Relaxed structures from a DFT study of a neutral Te atom on Si's site in clean Si(001)-2×1, strained by −1.5% in its plane

They can include metastable forms and reference structures, such as a clean host or a free molecule. Learned potentials proposed many of the starting structures, and made any amorphous part.

A slab (H32Si223Te), relaxed in r2SCAN+rVV10 with the first 64 atoms held:
256
Lattice="15.1441 0 0 0 15.1441 0 0 0 32.5" pbc="T T F"
H 1.122 1.893 6
H 2.664 1.893 6
H 4.908 1.893 6
H 6.45 1.893 6
H 8.694 1.893 6
H 10.236 1.893 6
H 12.48 1.893 6
H 14.022 1.893 6
H 1.122 5.679 6
H 2.664 5.679 6
H 4.908 5.679 6
H 6.45 5.679 6
H 8.694 5.679 6
H 10.236 5.679 6
H 12.48 5.679 6
H 14.022 5.679 6
H 1.122 9.465 6
H 2.664 9.465 6
H 4.908 9.465 6
H 6.45 9.465 6
H 8.694 9.465 6
H 10.236 9.465 6
H 12.48 9.465 6
H 14.022 9.465 6
H 1.122 13.251 6
H 2.664 13.251 6
H 4.908 13.251 6
H 6.45 13.251 6
H 8.694 13.251 6
H 10.236 13.251 6
H 12.48 13.251 6
H 14.022 13.251 6
Si 0 1.893 6.98
Si 3.786 1.893 6.98
Si 7.572 1.893 6.98
Si 11.358 1.893 6.98
Si 0 5.679 6.98
Si 3.786 5.679 6.98
Si 7.572 5.679 6.98
Si 11.358 5.679 6.98
Si 0 9.465 6.98
Si 3.786 9.465 6.98
Si 7.572 9.465 6.98
Si 11.358 9.465 6.98
Si 0 13.251 6.98
Si 3.786 13.251 6.98
Si 7.572 13.251 6.98
Si 11.358 13.251 6.98
Si 0 0 8.354
Si 3.786 0 8.354
Si 7.572 0 8.354
Si 11.358 0 8.354
Si 0 3.786 8.354
Si 3.786 3.786 8.354
Si 7.572 3.786 8.354
Si 11.358 3.786 8.354
Si 0 7.572 8.354
Si 3.786 7.572 8.354
Si 7.572 7.572 8.354
Si 11.358 7.572 8.354
Si 0 11.358 8.354
Si 3.786 11.358 8.354
Si 7.572 11.358 8.354
Si 11.358 11.358 8.354
Si 1.893 0 9.72
Si 5.679 0 9.73
Si 9.465 0 9.722
Si 13.251 0 9.73
Si 1.893 3.785 9.724
Si 5.679 3.785 9.731
Si 9.465 3.785 9.723
Si 13.251 3.785 9.731
Si 1.893 7.572 9.719
Si 5.679 7.572 9.729
Si 9.465 7.572 9.721
Si 13.251 7.572 9.729
Si 1.893 11.359 9.723
Si 5.679 11.359 9.731
Si 9.465 11.359 9.723
Si 13.251 11.359 9.731
Si 1.893 1.889 11.093
Si 5.679 1.892 11.108
Si 9.465 1.892 11.094
Si 13.251 1.892 11.108
Si 1.893 5.681 11.09
Si 5.679 5.68 11.105
Si 9.465 5.68 11.091
Si 13.251 5.68 11.105
Si 1.893 9.463 11.09
Si 5.679 9.464 11.105
Si 9.465 9.464 11.091
Si 13.251 9.464 11.105
Si 1.893 13.255 11.093
Si 5.679 13.252 11.108
Si 9.465 13.252 11.094
Si 13.251 13.252 11.108
Si 0.009 1.889 12.475
Si 3.777 1.888 12.474
Si 7.581 1.89 12.476
Si 11.349 1.891 12.476
Si 0.009 5.682 12.471
Si 3.777 5.683 12.47
Si 7.581 5.68 12.472
Si 11.35 5.68 12.472
Si 0.009 9.462 12.471
Si 3.777 9.462 12.471
Si 7.581 9.464 12.472
Si 11.35 9.464 12.472
Si 0.009 13.255 12.475
Si 3.777 13.256 12.474
Si 7.581 13.253 12.476
Si 11.349 13.253 12.476
Si 0.019 3.787 13.84
Si 3.769 3.788 13.838
Si 7.589 3.787 13.844
Si 11.348 3.788 13.845
Si 0.011 7.572 13.85
Si 7.581 7.572 13.849
Si 11.343 7.572 13.848
Si 0.019 11.356 13.84
Si 3.769 11.357 13.838
Si 7.59 11.356 13.845
Si 11.348 11.357 13.845
Si 0.01 0 13.857
Si 3.774 0 13.858
Si 7.584 0 13.856
Si 11.341 0 13.855
Si 3.771 7.572 13.851
Si 5.681 0 15.211
Si 13.245 0 15.207
Si 1.895 3.79 15.244
Si 5.675 3.786 15.178
Si 9.47 3.787 15.247
Si 13.26 3.786 15.185
Si 5.677 7.572 15.201
Si 9.461 7.572 15.249
Si 13.246 7.572 15.197
Si 1.895 11.354 15.244
Si 5.675 11.359 15.178
Si 9.47 11.357 15.247
Si 13.26 11.358 15.185
Si 1.891 0 15.258
Si 9.462 0 15.261
Si 1.89 7.572 15.253
Si 1.892 1.904 16.633
Si 5.679 1.91 16.559
Si 9.467 1.902 16.639
Si 13.252 1.904 16.56
Si 1.891 5.679 16.637
Si 5.671 5.667 16.551
Si 9.466 5.68 16.634
Si 13.257 5.674 16.554
Si 1.891 9.466 16.637
Si 5.672 9.477 16.551
Si 9.466 9.464 16.634
Si 13.257 9.47 16.554
Si 1.892 13.241 16.633
Si 5.679 13.234 16.558
Si 9.467 13.242 16.64
Si 13.252 13.24 16.56
Si 3.824 1.908 17.968
Si 7.533 1.923 17.971
Si 11.4 1.912 17.974
Si 15.106 1.904 17.971
Si 3.824 5.676 17.972
Si 7.527 5.653 17.96
Si 11.402 5.66 17.966
Si 15.104 5.678 17.976
Si 3.824 9.469 17.972
Si 7.527 9.491 17.96
Si 11.402 9.483 17.966
Si 15.104 9.467 17.977
Si 3.824 13.236 17.969
Si 7.533 13.222 17.972
Si 11.4 13.231 17.975
Si 15.107 13.24 17.971
Si 3.846 0 19.316
Si 7.505 0.001 19.29
Si 11.452 0 19.314
Si 15.109 0 19.325
Si 3.86 7.572 19.34
Si 7.441 7.572 19.268
Si 11.514 7.571 19.293
Si 3.83 3.794 19.361
Si 7.509 3.8 19.392
Si 11.399 3.796 19.379
Si 15.059 3.792 19.359
Si 15.103 7.572 19.35
Si 7.509 11.345 19.392
Si 11.4 11.347 19.38
Si 3.831 11.35 19.361
Si 15.06 11.353 19.359
Si 9.469 0.001 20.496
Si 1.912 0 20.59
Si 1.869 3.79 20.609
Si 1.917 7.572 20.602
Si 1.869 11.355 20.609
Si 9.458 3.741 20.658
Si 9.458 11.405 20.658
Si 5.684 0 20.78
Si 13.288 0 20.807
Si 5.687 7.572 20.844
Te 9.469 7.573 20.759
Si 5.661 3.801 20.86
Si 13.226 3.794 20.861
Si 13.287 7.572 20.863
Si 5.661 11.343 20.86
Si 13.226 11.35 20.861
Si 9.497 1.8 21.888
Si 1.89 1.887 21.948
Si 1.891 13.256 21.949
Si 9.499 13.347 21.887
Si 1.896 5.683 21.959
Si 1.894 9.461 21.957
Si 5.649 1.869 22.212
Si 13.252 1.875 22.235
Si 5.649 13.275 22.212
Si 13.253 13.269 22.236
Si 5.693 5.694 22.283
Si 13.233 5.685 22.289
Si 5.694 9.45 22.283
Si 13.232 9.46 22.289
Si 9.487 5.093 22.523
Si 9.486 10.059 22.528
Si 11.24 1.737 23.446
Si 7.676 1.881 23.397
Si 7.677 13.266 23.393
Si 11.24 13.409 23.447
Si 3.676 1.772 23.504
Si 0.1 1.998 23.501
Si 0.107 5.573 23.51
Si 3.682 5.808 23.516
Si 3.68 9.338 23.514
Si 0.107 9.568 23.508
Si 0.1 13.144 23.502
Si 3.677 13.375 23.506
Si 7.61 5.86 23.674
Si 11.334 5.892 23.697
Si 7.609 9.286 23.675
Si 11.333 9.255 23.697
Si 2.805 3.791 24.241
Si 2.806 11.357 24.24
Si 0.995 -0.001 24.251
Si 8.673 0.001 24.276
Si 0.996 7.571 24.268
Si 10.651 3.786 24.382
Si 10.652 11.361 24.387
Si 8.371 3.814 24.479
Si 8.371 11.333 24.478
Si 3.207 0.003 25.018
Si 10.881 0.001 25.038
Si 0.595 3.782 24.99
Si 3.209 7.574 25.031
Si 8.335 7.572 25.042
Si 0.595 11.359 24.989
Si 10.745 7.573 25.217

A slab (H32Si223Te), relaxed in r2SCAN+rVV10 with the first 64 atoms held:
256
Lattice="15.1441 0 0 0 15.1441 0 0 0 32.5" pbc="T T F"
H 1.122 1.893 6
H 2.664 1.893 6
H 4.908 1.893 6
H 6.45 1.893 6
H 8.694 1.893 6
H 10.236 1.893 6
H 12.48 1.893 6
H 14.022 1.893 6
H 1.122 5.679 6
H 2.664 5.679 6
H 4.908 5.679 6
H 6.45 5.679 6
H 8.694 5.679 6
H 10.236 5.679 6
H 12.48 5.679 6
H 14.022 5.679 6
H 1.122 9.465 6
H 2.664 9.465 6
H 4.908 9.465 6
H 6.45 9.465 6
H 8.694 9.465 6
H 10.236 9.465 6
H 12.48 9.465 6
H 14.022 9.465 6
H 1.122 13.251 6
H 2.664 13.251 6
H 4.908 13.251 6
H 6.45 13.251 6
H 8.694 13.251 6
H 10.236 13.251 6
H 12.48 13.251 6
H 14.022 13.251 6
Si 0 1.893 6.98
Si 3.786 1.893 6.98
Si 7.572 1.893 6.98
Si 11.358 1.893 6.98
Si 0 5.679 6.98
Si 3.786 5.679 6.98
Si 7.572 5.679 6.98
Si 11.358 5.679 6.98
Si 0 9.465 6.98
Si 3.786 9.465 6.98
Si 7.572 9.465 6.98
Si 11.358 9.465 6.98
Si 0 13.251 6.98
Si 3.786 13.251 6.98
Si 7.572 13.251 6.98
Si 11.358 13.251 6.98
Si 0 0 8.354
Si 3.786 0 8.354
Si 7.572 0 8.354
Si 11.358 0 8.354
Si 0 3.786 8.354
Si 3.786 3.786 8.354
Si 7.572 3.786 8.354
Si 11.358 3.786 8.354
Si 0 7.572 8.354
Si 3.786 7.572 8.354
Si 7.572 7.572 8.354
Si 11.358 7.572 8.354
Si 0 11.358 8.354
Si 3.786 11.358 8.354
Si 7.572 11.358 8.354
Si 11.358 11.358 8.354
Si 1.893 0 9.72
Si 5.679 0 9.73
Si 9.465 0 9.722
Si 13.251 0 9.73
Si 1.893 3.785 9.724
Si 5.679 3.785 9.731
Si 9.465 3.785 9.723
Si 13.251 3.785 9.731
Si 1.893 7.572 9.719
Si 5.679 7.572 9.729
Si 9.465 7.572 9.721
Si 13.251 7.572 9.729
Si 1.893 11.359 9.724
Si 5.679 11.359 9.731
Si 9.465 11.359 9.723
Si 13.251 11.359 9.731
Si 1.893 1.89 11.093
Si 5.679 1.892 11.108
Si 9.465 1.892 11.094
Si 13.251 1.892 11.108
Si 1.893 5.681 11.09
Si 5.679 5.68 11.105
Si 9.465 5.68 11.091
Si 13.251 5.68 11.105
Si 1.893 9.463 11.09
Si 5.679 9.464 11.105
Si 9.465 9.464 11.091
Si 13.251 9.464 11.105
Si 1.893 13.255 11.093
Si 5.679 13.252 11.108
Si 9.465 13.252 11.094
Si 13.251 13.252 11.108
Si 0.009 1.888 12.474
Si 3.777 1.889 12.475
Si 7.581 1.891 12.476
Si 11.349 1.891 12.476
Si 0.009 5.682 12.471
Si 3.777 5.682 12.471
Si 7.58 5.68 12.472
Si 11.35 5.681 12.472
Si 0.009 9.461 12.47
Si 3.777 9.462 12.471
Si 7.58 9.464 12.472
Si 11.35 9.464 12.472
Si 0.009 13.256 12.474
Si 3.777 13.255 12.475
Si 7.581 13.253 12.476
Si 11.349 13.254 12.476
Si 0.017 3.787 13.838
Si 3.767 3.788 13.84
Si 7.582 3.787 13.845
Si 11.341 3.788 13.845
Si 3.775 7.572 13.85
Si 7.587 7.572 13.848
Si 11.349 7.572 13.849
Si 0.017 11.357 13.837
Si 3.767 11.357 13.84
Si 7.582 11.356 13.845
Si 11.341 11.357 13.845
Si 0.012 0 13.858
Si 3.776 0 13.857
Si 7.589 0 13.855
Si 11.346 0 13.856
Si 0.015 7.572 13.851
Si 5.685 0 15.207
Si 13.249 0 15.211
Si 1.891 3.79 15.244
Si 5.67 3.786 15.186
Si 9.46 3.787 15.247
Si 13.255 3.785 15.178
Si 5.684 7.572 15.197
Si 9.469 7.572 15.249
Si 13.253 7.572 15.201
Si 1.891 11.354 15.244
Si 5.67 11.358 15.186
Si 9.46 11.357 15.247
Si 13.255 11.359 15.178
Si 1.895 0 15.258
Si 9.468 0 15.26
Si 1.896 7.572 15.253
Si 1.894 1.903 16.633
Si 5.678 1.904 16.56
Si 9.462 1.902 16.64
Si 13.251 1.91 16.558
Si 1.895 5.678 16.637
Si 5.673 5.674 16.554
Si 9.464 5.68 16.634
Si 13.258 5.667 16.551
Si 1.895 9.466 16.637
Si 5.673 9.47 16.554
Si 9.464 9.464 16.634
Si 13.259 9.477 16.55
Si 1.894 13.24 16.633
Si 5.678 13.24 16.56
Si 9.462 13.243 16.639
Si 13.251 13.234 16.559
Si 3.823 1.904 17.971
Si 7.53 1.913 17.975
Si 11.397 1.922 17.971
Si 15.106 1.908 17.968
Si 3.826 5.677 17.977
Si 7.528 5.661 17.967
Si 11.403 5.653 17.96
Si 15.106 5.675 17.971
Si 3.826 9.466 17.977
Si 7.528 9.484 17.966
Si 11.403 9.491 17.96
Si 15.106 9.469 17.972
Si 3.824 13.24 17.971
Si 7.53 13.232 17.974
Si 11.397 13.221 17.971
Si 15.107 13.236 17.968
Si 3.821 0 19.326
Si 7.478 0 19.314
Si 11.426 -0.001 19.29
Si 15.085 0 19.316
Si 7.415 7.573 19.293
Si 11.49 7.572 19.268
Si 15.07 7.572 19.339
Si 3.87 3.791 19.359
Si 7.53 3.797 19.38
Si 11.421 3.799 19.392
Si 15.1 3.794 19.361
Si 3.828 7.572 19.351
Si 7.53 11.348 19.379
Si 11.421 11.344 19.392
Si 3.871 11.352 19.359
Si 15.1 11.35 19.361
Si 9.462 -0.001 20.495
Si 1.874 0 20.591
Si 1.917 3.789 20.609
Si 1.869 7.573 20.602
Si 1.917 11.355 20.609
Si 9.472 3.739 20.658
Si 9.472 11.403 20.658
Si 5.642 0 20.807
Si 13.246 0 20.78
Te 9.462 7.571 20.758
Si 13.243 7.572 20.843
Si 5.703 3.794 20.861
Si 13.269 3.801 20.86
Si 5.643 7.572 20.864
Si 5.704 11.35 20.861
Si 13.269 11.343 20.859
Si 9.432 1.797 21.887
Si 1.895 1.888 21.95
Si 1.896 13.257 21.948
Si 9.433 13.344 21.887
Si 1.891 5.683 21.957
Si 1.889 9.461 21.959
Si 5.678 1.875 22.236
Si 13.281 1.869 22.212
Si 5.678 13.269 22.235
Si 13.281 13.275 22.212
Si 5.697 5.684 22.289
Si 13.237 5.694 22.282
Si 5.696 9.46 22.29
Si 13.238 9.451 22.282
Si 9.443 5.086 22.528
Si 9.442 10.051 22.524
Si 7.691 1.734 23.447
Si 11.254 1.878 23.395
Si 11.254 13.265 23.396
Si 7.691 13.408 23.446
Si 0.109 1.769 23.507
Si 3.686 2.001 23.502
Si 3.678 5.577 23.509
Si 0.105 5.806 23.514
Si 0.104 9.336 23.516
Si 3.678 9.571 23.511
Si 3.686 13.146 23.501
Si 0.11 13.371 23.504
Si 7.596 5.888 23.699
Si 11.323 5.857 23.674
Si 7.595 9.253 23.698
Si 11.322 9.286 23.674
Si 0.979 3.788 24.241
Si 0.979 11.353 24.242
Si 2.792 0.001 24.25
Si 10.254 -0.001 24.275
Si 2.787 7.574 24.269
Si 8.279 3.782 24.388
Si 8.28 11.359 24.382
Si 10.559 3.811 24.479
Si 10.559 11.331 24.478
Si 8.046 -0.001 25.04
Si 3.19 3.786 24.989
Si 0.575 7.57 25.032
Si 10.599 7.572 25.043
Si 3.19 11.363 24.99
Si 0.581 15.142 25.017
Si 8.19 7.571 25.216

A slab (H32Si223Te), relaxed in r2SCAN+rVV10 with the first 64 atoms held:
256
Lattice="15.1441 0 0 0 15.1441 0 0 0 32.5" pbc="T T F"
H 1.122 1.893 6
H 2.664 1.893 6
H 4.908 1.893 6
H 6.45 1.893 6
H 8.694 1.893 6
H 10.236 1.893 6
H 12.48 1.893 6
H 14.022 1.893 6
H 1.122 5.679 6
H 2.664 5.679 6
H 4.908 5.679 6
H 6.45 5.679 6
H 8.694 5.679 6
H 10.236 5.679 6
H 12.48 5.679 6
H 14.022 5.679 6
H 1.122 9.465 6
H 2.664 9.465 6
H 4.908 9.465 6
H 6.45 9.465 6
H 8.694 9.465 6
H 10.236 9.465 6
H 12.48 9.465 6
H 14.022 9.465 6
H 1.122 13.251 6
H 2.664 13.251 6
H 4.908 13.251 6
H 6.45 13.251 6
H 8.694 13.251 6
H 10.236 13.251 6
H 12.48 13.251 6
H 14.022 13.251 6
Si 0 1.893 6.98
Si 3.786 1.893 6.98
Si 7.572 1.893 6.98
Si 11.358 1.893 6.98
Si 0 5.679 6.98
Si 3.786 5.679 6.98
Si 7.572 5.679 6.98
Si 11.358 5.679 6.98
Si 0 9.465 6.98
Si 3.786 9.465 6.98
Si 7.572 9.465 6.98
Si 11.358 9.465 6.98
Si 0 13.251 6.98
Si 3.786 13.251 6.98
Si 7.572 13.251 6.98
Si 11.358 13.251 6.98
Si 0 0 8.354
Si 3.786 0 8.354
Si 7.572 0 8.354
Si 11.358 0 8.354
Si 0 3.786 8.354
Si 3.786 3.786 8.354
Si 7.572 3.786 8.354
Si 11.358 3.786 8.354
Si 0 7.572 8.354
Si 3.786 7.572 8.354
Si 7.572 7.572 8.354
Si 11.358 7.572 8.354
Si 0 11.358 8.354
Si 3.786 11.358 8.354
Si 7.572 11.358 8.354
Si 11.358 11.358 8.354
Si 1.893 -0.001 9.721
Si 5.68 -0.001 9.73
Si 9.465 0 9.722
Si 13.251 -0.001 9.73
Si 1.893 3.785 9.724
Si 5.679 3.785 9.73
Si 9.465 3.785 9.723
Si 13.251 3.785 9.73
Si 1.893 7.573 9.721
Si 5.68 7.573 9.729
Si 9.465 7.573 9.721
Si 13.251 7.573 9.729
Si 1.893 11.359 9.723
Si 5.679 11.359 9.73
Si 9.465 11.359 9.722
Si 13.251 11.359 9.73
Si 1.893 1.889 11.093
Si 5.679 1.891 11.107
Si 9.465 1.891 11.093
Si 13.251 1.891 11.107
Si 1.893 5.682 11.091
Si 5.679 5.68 11.105
Si 9.465 5.68 11.091
Si 13.251 5.68 11.105
Si 1.893 9.465 11.092
Si 5.679 9.465 11.106
Si 9.465 9.465 11.092
Si 13.251 9.465 11.106
Si 1.893 13.252 11.093
Si 5.68 13.251 11.108
Si 9.465 13.251 11.093
Si 13.25 13.251 11.108
Si 0.008 1.888 12.474
Si 3.778 1.888 12.473
Si 7.581 1.889 12.474
Si 11.349 1.89 12.474
Si 0.008 5.683 12.471
Si 3.778 5.684 12.471
Si 7.58 5.68 12.472
Si 11.35 5.68 12.472
Si 0.008 9.465 12.473
Si 3.778 9.465 12.472
Si 7.58 9.466 12.473
Si 11.35 9.466 12.473
Si 0.008 13.253 12.474
Si 3.778 13.254 12.473
Si 7.581 13.252 12.475
Si 11.349 13.252 12.476
Si 0.019 3.787 13.838
Si 3.77 3.787 13.836
Si 7.588 3.786 13.842
Si 11.349 3.786 13.843
Si 0.009 7.574 13.85
Si 3.771 7.575 13.85
Si 7.58 7.573 13.847
Si 11.343 7.573 13.847
Si 0.017 11.358 13.845
Si 3.773 11.359 13.843
Si 7.59 11.357 13.849
Si 11.348 11.358 13.849
Si 11.341 -0.001 13.853
Si 0.009 15.141 13.854
Si 3.774 15.142 13.855
Si 7.583 15.142 13.854
Si 1.896 3.788 15.241
Si 5.676 3.785 15.179
Si 9.469 3.781 15.243
Si 13.26 3.785 15.183
Si 1.89 7.574 15.25
Si 5.678 7.577 15.201
Si 9.461 7.574 15.246
Si 13.245 7.576 15.199
Si 1.896 11.359 15.246
Si 5.68 11.364 15.189
Si 13.256 11.362 15.194
Si 5.68 15.141 15.207
Si 13.245 15.141 15.204
Si 9.47 11.359 15.253
Si 1.891 15.142 15.253
Si 9.461 15.14 15.257
Si 5.667 5.671 16.548
Si 13.259 5.675 16.549
Si 1.893 1.899 16.628
Si 5.675 1.904 16.554
Si 9.466 1.895 16.635
Si 13.257 1.9 16.554
Si 1.891 5.678 16.629
Si 9.465 5.678 16.624
Si 1.891 9.469 16.633
Si 5.674 9.478 16.559
Si 9.466 9.463 16.637
Si 13.254 9.472 16.561
Si 1.893 13.246 16.636
Si 5.684 13.242 16.569
Si 9.467 13.245 16.646
Si 13.248 13.245 16.57
Si 3.821 1.901 17.965
Si 7.528 1.905 17.962
Si 11.403 1.898 17.962
Si 15.11 1.898 17.965
Si 7.527 5.637 17.95
Si 11.399 5.644 17.954
Si 3.82 5.673 17.969
Si 15.106 5.675 17.969
Si 3.821 9.472 17.972
Si 7.533 9.492 17.972
Si 11.396 9.486 17.977
Si 15.107 9.472 17.974
Si 3.825 13.247 17.974
Si 7.539 13.232 17.987
Si 11.395 13.236 17.988
Si 15.107 13.246 17.974
Si 3.857 0.005 19.332
Si 7.52 0.008 19.318
Si 11.449 0.006 19.331
Si 15.114 0.003 19.333
Si 15.066 3.787 19.347
Si 3.851 7.572 19.334
Si 7.415 7.554 19.261
Si 11.54 7.553 19.282
Si 15.108 7.571 19.335
Si 3.823 3.787 19.35
Si 7.5 3.782 19.372
Si 11.405 3.779 19.359
Si 3.822 11.357 19.356
Si 7.507 11.352 19.404
Si 11.394 11.353 19.394
Si 15.059 11.357 19.358
Si 9.48 0.087 20.54
Si 1.918 0.001 20.6
Si 1.869 3.785 20.607
Si 9.456 3.782 20.624
Si 1.91 7.569 20.603
Si 1.866 11.359 20.612
Si 9.452 11.479 20.674
Si 5.696 0.012 20.807
Si 13.291 0.008 20.817
Si 5.65 3.788 20.844
Si 13.231 3.787 20.841
Si 5.674 7.57 20.844
Te 9.471 7.723 20.759
Si 13.303 7.572 20.857
Si 5.648 11.363 20.856
Si 13.228 11.365 20.863
Si 9.487 1.898 21.947
Si 9.494 13.419 21.922
Si 1.894 1.89 21.955
Si 1.887 5.679 21.955
Si 1.882 9.46 21.95
Si 1.892 13.256 21.957
Si 5.674 1.885 22.241
Si 13.257 1.889 22.24
Si 9.47 5.482 22.177
Si 5.654 13.279 22.23
Si 13.252 13.278 22.246
Si 5.662 5.682 22.258
Si 13.25 5.676 22.259
Si 5.656 9.462 22.259
Si 13.237 9.468 22.272
Si 9.494 10.222 22.607
Si 7.678 13.269 23.423
Si 3.684 1.781 23.507
Si 11.263 1.763 23.485
Si 0.103 2.005 23.503
Si 7.686 1.963 23.464
Si 0.104 5.567 23.511
Si 3.668 5.802 23.511
Si 3.658 9.345 23.508
Si 0.102 9.573 23.506
Si 0.101 13.15 23.503
Si 3.677 13.379 23.516
Si 11.245 13.428 23.463
Si 7.623 5.652 23.565
Si 11.308 5.834 23.594
Si 7.562 9.394 23.646
Si 11.339 9.288 23.667
Si 2.795 3.788 24.246
Si 10.479 3.793 24.241
Si 2.797 11.366 24.247
Si 0.991 0.006 24.254
Si 8.622 0.029 24.288
Si 0.984 7.571 24.261
Si 10.691 11.385 24.437
Si 8.512 7.538 24.52
Si 8.375 11.371 24.608
Si 8.253 3.776 24.835
Si 3.202 0.011 25.016
Si 10.837 0.019 25.042
Si 0.587 3.783 25.001
Si 3.197 7.575 25.021
Si 0.587 11.363 24.989
Si 10.78 7.539 25.146
